Calculated properties

compound	case	functional	remark	result
bare W(110)	reaction MoCl5 → MoCl4* + Cl* at a full inhibitor layer of phenylphosphonic acid (bound by PhPO3H2 → PC6H6O3* + ½ H2; 2.0 per nm²), less one molecule per cell,, 1.48 nm² cell	rev-vdW-DF2//r²SCAN+rVV10	not checked against measurements; other bonds change too	reaction energy from the separated reactants to the adsorbed products -6.47 eV
(-111) facet of monoclinic HfO2 bearing 2.3 terminal and 2.3 bridging hydroxyl (OH) groups per square nanometer	reaction BuSH → SBu* + H* (by S-H scission; BuSH = butanethiol), slab cell with a surface area of 1.31 nm²	optB88-vdW//r²SCAN+rVV10	not checked against measurements	reaction energy from the separated reactants to the adsorbed products -1.14 eV
a-WO3 surface (4.1 OH nm⁻²) representing the native oxide of tungsten	reaction O-H* + MoO2Cl2 → O-MoO2Cl* + HCl at a full inhibitor layer of butylphosphonic acid (bound by BuPO3H2 + OH* → PC4H10O3* + H2O; 1.4 per nm²), less one molecule per cell,, slab cell with a surface area of 1.46 nm²	r²SCAN+rVV10	not checked against measurements; one patch of a glass that a learned potential made	reaction energy from the separated reactants to the adsorbed products -0.48 eV; ΔEr for non-interacting reactants going to non-interacting products -0.23 eV
bare CoSi2(111), ending in a Si-Co-Si trilayer	reaction RuO4 → RuO3* + O* (with further changes of bonds), 1.10 nm² cell	optB88-vdW//r²SCAN+rVV10	not checked against measurements; other bonds change too	reaction energy from the separated reactants to the adsorbed products -6.98 eV
non-crystalline SiO2 with 4.1 surface OH groups per square nanometer	reaction O-H* + Ni(dmap)2 → O-Ni(dmap)* + Hdmap (Ni(dmap)2 = bis(1-dimethylamino-2-propoxo)nickel) at a full inhibitor layer of (dimethylamino)trimethylsilane (bound by SiMe3(NMe2) + H* → SiC3H9* + C2H7N; 2.8 per nm²), less one molecule per cell,, slab cell with a surface area of 1.45 nm²	HSE06-D3(BJ)//r²SCAN+rVV10	not checked against measurements; one patch of a glass that a learned potential made; the slab has a lower form	ΔEr for non-interacting reactants going to non-interacting products 0.50 eV
bare Cu(111)	reaction [C3H7O]* + Hf(NMe2)4 → NMe2* + [C3H7O]Hf(NMe2)3 (Hf(NMe2)4 = tetrakis(dimethylamido)hafnium) at a full inhibitor layer of isopropanol (bound by iPrOH → C3H7O* + ½ H2; 3.4 per nm²), less one molecule per cell,, 1.48 nm² cell	rev-vdW-DF2//r²SCAN+rVV10	not checked against measurements	reaction energy from the separated reactants to the adsorbed products -0.90 eV; ΔEr for non-interacting reactants going to non-interacting products 0.02 eV
amorphous Si3N4 with 4.3 NH2 and 4.3 NH per nm²	reaction Ru(tmm)(CO)3 → Ru(tmm)(CO)2* + CO (Ru(tmm)(CO)3 = tricarbonyl(trimethylenemethane)ruthenium) at a full inhibitor layer of phenol (bound by phenol → C6H5O* + H*; 1.7 per nm²), less one molecule per cell,, 1.16 nm² cell	ωB97M-V//r²SCAN+rVV10	not checked against measurements; its edge-sharing tetrahedra may be unusually reactive; one patch of a glass that a learned potential made; the slab has a lower form	reaction energy from the separated reactants to the adsorbed products -0.17 eV; ΔEr for non-interacting reactants going to non-interacting products 0.09 eV
rutile SnO2(110) with 4.7 nm⁻² terminal OH and 4.7 nm⁻² bridging OH	reaction Ru(tmm)(CO)3 → Ru(tmm)(CO)2* + CO (Ru(tmm)(CO)3 = tricarbonyl(trimethylenemethane)ruthenium) at a full inhibitor layer of (dimethylamino)trimethylsilane (bound by SiMe3(NMe2) + H* → SiC3H9* + C2H7N; 2.3 per nm²), less one molecule per cell,, slab cell with a surface area of 1.29 nm²	optB88-vdW//r²SCAN+rVV10	not checked against measurements; sensitive to the slab's thickness	reaction energy from the separated reactants to the adsorbed products 0.55 eV; ΔEr for non-interacting reactants going to non-interacting products 0.69 eV
TiN(111), with a full layer of NH in the places of the next N	reaction Ru(dmbd)(CO)3 → Ru(dmbd)(CO)2* + CO (Ru(dmbd)(CO)3 = tricarbonyl(2,3-dimethylbutadiene)ruthenium), 0.93 nm² cell	rev-vdW-DF2//r²SCAN+rVV10	not checked against measurements; a product has no bond to the surface, and might desorb	reaction energy from the separated reactants to the adsorbed products 0.88 eV; ΔEr for non-interacting reactants going to non-interacting products 1.07 eV; by-product desorption energy 0.20 eV
a-MoO3 surface (4.1 OH nm⁻²) representing the native oxide of molybdenum	reaction Ru(EtCp)2 → C14H17Ru* + H* (by C-H scission, and then H2O leaves to the gas; Ru(EtCp)2 = bis(ethylcyclopentadienyl)ruthenium) at a full inhibitor layer of (dimethylamino)trimethylsilane (bound by SiMe3(NMe2) + H* → SiC3H9* + C2H7N; 2.7 per nm²), slab cell with a surface area of 1.46 nm²	r²SCAN+rVV10	not checked against measurements; one patch of a glass that a learned potential made	reaction energy from the separated reactants to the adsorbed products -0.15 eV
clean ruthenium (0001) surface	reaction SiH2(NEt2)2 → C8H21N2Si* + H* (by C-H scission; SiH2(NEt2)2 = bis(diethylamino)silane) at a full inhibitor layer of butanethiol (bound by BuSH → C4H9S* + ½ H2; 5.7 per nm²), less one molecule per cell,, slab cell with a surface area of 1.57 nm²	optB88-vdW//r²SCAN+rVV10	not checked against measurements	reaction energy from the separated reactants to the adsorbed products 0.06 eV
non-crystalline Al2O3 with 7.2 surface OH groups per square nanometer	reaction O-H* + GaCl3 → O-GaCl2* + HCl at a full inhibitor layer of aniline (bound by aniline + OH* → C6H6N* + H2O; 4.5 per nm²), slab cell with a surface area of 1.11 nm²	optB88-vdW//r²SCAN+rVV10	not checked against measurements; one patch of a glass that a learned potential made; the slab has a lower form	reaction energy from the separated reactants to the adsorbed products 0.10 eV; ΔEr for non-interacting reactants going to non-interacting products -0.33 eV